formula  symmetry  system  functional  remark  theoretical E<sub>g</sub> (direct) [eV]
YbH2O2Cl  P21/m  -  SOGGA  4f levels left out  4.634
InGaAlP3  Cc  (010) surface, 17.8 Å film  WC  -  1.613
ordered Mg<sub>0.4</sub>Cd<sub>0.6</sub>S  R-3m  (11-20) facet, 3.8 Å thin film  r²SCAN  -  1.824
Hf<sub>2</sub>ZrTiSe<sub>8</sub> (hafnium zirconium titanium selenide)  P2  two-dimensional structure, thickness of 2 layers  HSE06+D3  -  0.867
Cd<sub>4</sub>ZnS<sub>4</sub>Te  R3m  (11-20) facet, 6.2 Å thin film  HSE06  -  2.495
CaMgS<sub>2</sub> (calcium magnesium sulfide)  -  film with its surfaces parallel to the (001) planes, around 8 Å in thickness, indices relative to the ordered structure's axes, outermost Mg exchanged for Cd  HSE06  -  3.372
InGa<sub>5</sub>N<sub>6</sub> (indium gallium nitride)  C2  (100) facet, 9.7 Å thin film  HSE06  -  2.468
SrPtO<sub>3</sub> (strontium platinum oxide)  Cmcm  (110) facet, 6.1 Å thin film  HISS+SOC  -  2.639
ordered MgS<sub>0.5</sub>Se<sub>0.5</sub>  Pmmn  (100) facet, 5.6 Å thin film  TPSS  -  0.741
CsNaPo  P4/nmm  (100) facet, 13.4 Å thin film  HSE06  -  2.019
Ga<sub>3</sub>As<sub>2</sub>Sb  P31m  -  HSE06  -  0.482
baryte-type CsMnO<sub>4</sub>  -  (001) facet, 11.9 Å thin film  HSE06  -  3.642